Computed values

DFT-PBEsol predicts that CdKSbBrCl₅ (space group P1) has a bulk modulus of 14 GPa.